HSE06 hybrid DFT run on a-Al20La20O60, interstitial Ag atom, average over sites (remark: this method failed its lab check; a learned potential made the glass; only 3 of 6 sites gave a value) finished: effective Hubbard correlation energy U of the defect in the +2 charge state = 0.31 eV
HSE06 hybrid DFT run on a-Al25Hf12.5O62.5, Cu on the Al site, average over sites (remark: this method failed its lab check; a learned potential made the glass) finished: effective Hubbard correlation energy U of the defect in the -1 charge state = 2.57 eV
HSE06 hybrid DFT run on amorphous HfSiO4, Cr on Hf's site, mean over sites (remark: this method failed its lab check; a learned potential made the glass; only 2 of 6 sites gave a value) finished: effective Hubbard correlation energy U of the defect in the +1 charge state = 0.78 eV
HSE06 hybrid DFT run on a-O60Sn20Zn20, Mn on the Sn site, average over sites (remark: this method failed its lab check; a learned potential made the glass) finished: effective Hubbard correlation energy U of the defect in the -1 charge state = 1.74 eV
HSE06 hybrid DFT run on amorphous InGaZnO (atomic ratio In:Ga:Zn:O = 14.3:14.3:14.3:57.1), Cu dopant on an In site (Cu_In), site-to-site average (remark: this method failed its lab check; a learned potential made the glass) finished: effective Hubbard correlation energy U of the defect in the -1 charge state = 2.48 eV
HSE06 hybrid DFT run on a-Al18.18O63.64Zr18.18, Cr on the Al site, average over sites (remark: this method failed its lab check; a learned potential made the glass) finished: effective Hubbard correlation energy U of the defect in the +1 charge state = 0.96 eV, effective Hubbard correlation energy U of the defect in the 0 charge state = 2.09 eV
HSE06 hybrid DFT run on a-La18.18O63.64Si18.18, Ni on the Si site, average over sites (remark: this method failed its lab check; a learned potential made the glass) finished: effective Hubbard correlation energy U of the defect in the -2 charge state = 2.21 eV
HSE06 hybrid DFT run on a-N0.5714Si0.4286, N-site vacancy, average over sites (remark: this method failed its lab check in oxides; a learned potential made the glass) finished: effective Hubbard correlation energy U of the defect in the 0 charge state = 0.18 eV
HSE06 hybrid DFT run on a-Hf33.33O66.67, Fe on the Hf site, average over sites (remark: this method failed its lab check; a learned potential made the glass; only 1 of 6 sites gave a value) finished: effective Hubbard correlation energy U of the defect in the 0 charge state = 0.90 eV
HSE06 hybrid DFT run on amorphous TiO2, interstitial Pt, mean over sites (remark: this method failed its lab check; a learned potential made the glass) finished: effective Hubbard correlation energy U of the defect in the +3 charge state = -0.15 eV, effective Hubbard correlation energy U of the defect in the +2 charge state = 1.96 eV, effective Hubbard correlation energy U of the defect in the +1 charge state = -0.74 eV
HSE06 hybrid DFT run on a-Ga40O60, interstitial Ag atom, average over sites (remark: this method failed its lab check; a learned potential made the glass; only 2 of 6 sites gave a value) finished: effective Hubbard correlation energy U of the defect in the +2 charge state = 0.40 eV
HSE06 hybrid DFT run on amorphous ZrO2, interstitial Pt, mean over sites (remark: this method failed its lab check; a learned potential made the glass) finished: effective Hubbard correlation energy U of the defect in the +2 charge state = 2.30 eV, effective Hubbard correlation energy U of the defect in the +1 charge state = -0.97 eV, effective Hubbard correlation energy U of the defect in the 0 charge state = 2.10 eV